Computed values

With transition-state theory on optB88-vdW//r2SCAN+rVV10, we obtain for bis(cyclopentadienyl)nickel adsorbed on a full inhibitor layer of (dimethylamino)trimethylsilane (bound by SiMe3(NMe2) + H* → SiC3H9* + C2H7N; 2.8 per nm²) on non-crystalline SiO2 with 4.1 surface OH groups per square nanometer (1.45 nm² cell, gas at 10 Pa) (remark: not checked against measurements; one patch of a glass that a learned potential made; the slab has a lower form; with estimated vibrations) a log10 of the equilibrium fractional coverage by the intact molecule, ignoring reactions (250 °C) of -5.9. Calculations on the reaction Ir(acac)3 → C15H20IrO6* + H* (by C-H scission; Ir(acac)3 = tris(acetylacetonato)iridium) on bare ruthenium(0001) (1.57 nm² cell, gas at 10 Pa) with transition-state theory on r2SCAN+rVV10 (remark: this method missed its lab check on sticking probabilities; crowded by its periodic images; the adsorbed molecule has a nearly broken bond) yield a Arrhenius activation energy of the reaction from the adsorbed state (250 °C) of 1.19 eV, a log10 of the prefactor of the reaction from the adsorbed state in s⁻¹ (250 °C) of 13.2 and a log10 of the rate constant of the reaction from the adsorbed state in s⁻¹ (250 °C) of 1.8. Calculations on the reaction Hf(NO3)4 → Hf(NO3)3* + NO3* at a full inhibitor layer of (dimethylamino)trimethylsilane (bound by SiMe3(NMe2) + H* → SiC3H9* + C2H7N; 2.5 per nm²) on non-crystalline HfO2 with 6.7 surface OH groups per square nanometer (1.19 nm² cell, gas at 10 Pa) with transition-state theory on HSE06-D3(BJ)//r2SCAN+rVV10 (remark: not checked against measurements; from a constrained structure, not a true saddle; one patch of a glass that a learned potential made; the product can fall back, so it assumes a further step that takes 1 s; the top may be a constrained point on the way into the layer; the top of the way in, as none of the reaction's own was located; with estimated vibrations) yield a log10 of the net rate per site in s⁻¹, ignoring competing reactions (150 °C) of -7.6, a log10 of the net rate per site in s⁻¹, ignoring competing reactions (250 °C) of -9.2 and a log10 of the net rate per site in s⁻¹, ignoring competing reactions (350 °C) of -10.3. Calculations on the reaction [C6H6N]* + NiCp2 → C5H5* + [C6H6N]Ni(C5H5) (NiCp2 = bis(cyclopentadienyl)nickel) at a full inhibitor layer of aniline (bound by aniline → C6H6N* + ½ H2; 5.4 per nm²) on bare copper(111) (1.48 nm² cell, gas at 10 Pa) with transition-state theory on r2SCAN+rVV10 (remark: not checked against measurements; a surface atom is drawn up, over an unknown barrier; from a constrained structure, not a true saddle; the final products' energy is unknown; with estimated vibrations) yield a log10 of the net rate per site in s⁻¹, ignoring competing reactions (150 °C) of -33.5, a log10 of the net rate per site in s⁻¹, ignoring competing reactions (250 °C) of -27.0 and a log10 of the net rate per site in s⁻¹, ignoring competing reactions (350 °C) of -22.6. Calculations on the reaction Hf(NMe2)4 → C8H23HfN4* + H* (by C-H scission; Hf(NMe2)4 = tetrakis(dimethylamido)hafnium) at a full inhibitor layer of aniline (bound by aniline → C6H6N* + ½ H2; 2.7 per nm²) on bare tungsten(110) (1.48 nm² cell, gas at 10 Pa) with transition-state theory on rev-vdW-DF2//r2SCAN+rVV10 (remark: not checked against measurements; an unconfirmed saddle; the inhibitors move aside, over an unknown barrier; with estimated vibrations) yield a log10 of the rate constant of the reaction from the adsorbed state in s⁻¹ (250 °C) of -0.7. Calculations on the reaction [C4H10N]* + MoCl5 → Cl* + [C4H10N]MoCl4* at a full inhibitor layer of butylamine (bound by BuNH2 → C4H10N* + ½ H2; 5.6 per nm²), less one molecule per cell, on clean TiN(100) (1.78 nm² cell, gas at 10 Pa) with transition-state theory on r2SCAN+rVV10 (remark: not checked against measurements; from a constrained structure, not a true saddle; no saddle was found; with estimated vibrations) yield a log10 of the forward rate per site in s⁻¹, ignoring the reverse reaction (400 °C) of 4.1. Calculations on the reaction MoCl5 → MoCl4* + Cl* at a full inhibitor layer of aniline (bound by aniline + OH* → C6H6N* + H2O; 3.6 per nm²) on wurtzite CoO(0001) with 5.7 bridging OH per nm² (a model of cobalt's native oxide) (1.40 nm² cell, gas at 10 Pa) with transition-state theory on r2SCAN+rVV10 (remark: not checked against measurements; from a constrained structure, not a true saddle; its electronic state is in doubt; the adsorbed precursor is ionized, so this holds only at about one per cell; the rate leaves out the wait in a deeper state, so may be far too fast; the top may be a constrained point on the way into the layer; with estimated vibrations) yield a log10 of the prefactor of the reaction from the adsorbed state in s⁻¹ (400 °C) of 12.1. Calculations on the reaction N-H* + MoOCl4 → N-MoOCl3* + HCl on Si(100)-(2×1), with one NH2 and one H on each dimer, and every NH2 on the same side of the row (1.18 nm² cell) with rev-vdW-DF2//r2SCAN+rVV10 (remark: r2SCAN+rVV10 missed its lab check on barriers; an electron probably moves on adsorption; the path was followed in a higher electronic state) yield an activation barrier (from the adsorbed state) of 0.62 eV.